First-principles data

r2SCAN+rVV10 predicts that a GaN (110) slab, free-standing, with 10 cation monolayers, taken from bulk zinc blende (F-43m) GaN (2×2 slab supercell, top and bottom each binding 6 H2O per 57 Å² cell, (hkl) in the 4.5 × 4.5 × 4.5 Å setting) (remark: not checked against measurements) has a mean bond length in cation layer 1 (counted from the surface, mean of both faces) of 1.921 Å, a mean bond length in cation layer 2 (counted from the surface, mean of both faces) of 1.933 Å, a mean bond length in cation layer 3 (counted from the surface, mean of both faces) of 1.952 Å, a mean bond length in cation layer 4 (counted from the surface, mean of both faces) of 1.947 Å and a mean bond length in cation layer 5 (counted from the surface, mean of both faces) of 1.948 Å.